DFT results

r2SCAN predicts that Ir8Te5S7 (space group P1) has a heat of formation of -0.23 eV atom⁻¹.
PBEsol gives a Pb_La center in lanthanum chromite (space group R-3c) (1/8 substitution) a ΔE_sub of 5.91 eV.
PBEsol predicts that Y substituting for Ti in TiRh3 (space group Pm-3m) (12.5% Y) has an electronic density of states near the Fermi level (within about 0.4 eV) of 0.909 states/eV per atom.
PBEsol+DMFT gives CrN6Ti5 (space group C2/m) (remark: not the ground state) a theoretical band gap of 0.00 eV.
r2SCAN predicts that Pt12ScY3 (space group P4/mmm) has an electronic density of states near the Fermi level (within about 0.4 eV) of 0.622 states/eV per atom.
PBEsol gives a V_O^0 center (site 2 of 4) in BaBiFeLaO6 (space group Cm) (pure-element reservoirs, 30-atom supercell) an E_form of 1.71 eV.
HSE06 gives a (001)-oriented AsCrPd surface (space group Pnma) (7.5 Å thick) an electron work function of 4.56 eV.
LDA gives a (010)-oriented F5Rb2Ti surface (space group Immm) (15.8 Å thick) an electron work function of 2.34 eV.
HSE03 gives As2BaFeMn (space group I-4m2) an electronic density of states near the Fermi level (within about 0.2 eV) of 0.257 states/eV per atom, a DOS spin polarization near E_F of 77.25 % and a maximum local spin moment of 4.143 μ_B.
r2SCAN gives a Cr_W center (site 2 of 3) in TiW7 (space group P-4m2) (1/28 substitution) a lattice parameter a of 5.058 Å, a lattice constant c of 5.000 Å, an average bond length at the dopant site (14 nearest neighbors) of 2.911 Å and a per-atom volume change ΔV/V_0 of -0.665 %.
GW (G0W0 from r2SCAN) gives P substituting for O (site 4 of 11) in Ca5Ge3O11 (space group P-1) (1 in 22) (remark: doubtful) a theoretical largest energy gap near the Fermi level of 2.658 eV.
PBEsol gives Al2As5Ga2In3P2 (space group Cm) an electron effective mass m* of 0.05 m_e.